Simulation summary

Crystal	Case	Theory	Remark	Result
interstitial O near the interface of SiO2 on Si0.5Ge0.5(001) strained to Si	1.7 Å into the Si0.5Ge0.5 from interface 1, bonded to 2 Si at charge 0, bonded to 3 Si at charge -2	HSE06	one site in one model; a metastable level; its depth differs with its charge; this method missed its lab check	transition level above valence band of Si0.5Ge0.5 (-1/-2) 0.50 eV; transition level below conduction band of Si0.5Ge0.5 (-1/-2) 0.23 eV; transition level above valence band of amorphous SiO2 (-1/-2) 4.49 eV; transition level below conduction band of amorphous SiO2 (-1/-2) 2.98 eV
Ge vacancy near the interface of coherently strained Si0.5Ge0.5 on a Si(001) substrate	2.1 Å into the Si0.5Ge0.5 from interface 1, at a site bonded to 4 Si	TASK	one site in one model; a nearby site is lower; a lower state of another sort isn't counted; the same calculation in HSE06 missed its lab check	transition level above valence band of Si0.5Ge0.5 (0/-1) 0.26 eV